{"formula": "Ru(0001) with Cl at the transition state for inward diffusion", "case": "1.7 Cl atoms/nm², between its most stable site on the surface and that 2.15 to 4.3 Å deep", "xc": "rev-vdW-DF2", "remark": "rough, as the saddle is mainly a motion of other atoms; the saddle leads to a state with a displaced host atom", "vibrational frequency of Cl in the fixed host (lower of two modes across the path) [cm⁻¹]": 377, "vibrational frequency of Cl in the fixed host (higher of two modes across the path) [cm⁻¹]": 382}
{"formula": "single Cl atom inserted into amorphous Ti₃₅Si₂₂N₄₃", "case": "in one cell, at the most stable site, with nearby atoms Ti 2.45, Ti 2.55, Ti 2.61, Ti 2.70 Å away", "xc": "r²SCAN", "remark": "a most stable site has a host atom moved to another place, and a lower one may have been missed; a learned potential made the glass", "vibrational frequency of Cl in the fixed host (lowest of three modes) [cm⁻¹]": 198, "vibrational frequency of Cl in the fixed host (middle of three modes) [cm⁻¹]": 240, "vibrational frequency of Cl in the fixed host (highest of three modes) [cm⁻¹]": 293}